Calculated properties

Compound  Symmetry  Case  Method  Result
HfCo<sub>6</sub>Zn<sub>5</sub> (010)  Cmmm, No. 65  18.2 Å film  DFT-PBEsol  surface formation energy 2.1 J m-2
Sr2AuAg3Al4  P-4m2  neutral Al vacancy (site 2 of 3), 30-atom cell, from the pure elements  DFT-PBEsol  defect formation energy 1.3 eV